First-principles data

At the r2SCAN+rVV10 level, a free-standing (001) film of 8 cation layers cut from tetragonal (P42/nmc) Hf0.5Zr0.5O2 (indexed on a 3.6 × 3.6 × 5.2 Å cell, Hf and Zr in alternate planes, bare) (remark: not checked against measurements) shows a surface stress along the 5.06 Å cell edge (tensile positive) of 2.10 N/m, a surface stress τ transverse to the 5.06 Å unit-cell edge (τ > 0 tensile) of 2.20 N/m and an absolute shear surface stress along the 5.06 Å lattice vector of 6.02 N/m. At the r2SCAN+rVV10 level, a freestanding (001)-oriented ZrO2 thin film 12 cation layers thick, cut from the ferroelectric orthorhombic Pca2_1 phase (polar axis c, 1×2 cell, with 1 × (O²⁻ added on the positive face and O²⁻ taken off on the negative face) per 53 Å² cell) (remark: not checked against measurements) shows a surface stress along the 5.06 Å cell edge (tensile positive) of 1.46 N/m, a surface stress τ transverse to the 5.06 Å unit-cell edge (τ > 0 tensile) of 1.26 N/m and an absolute shear surface stress along the 5.06 Å lattice vector of 0.01 N/m.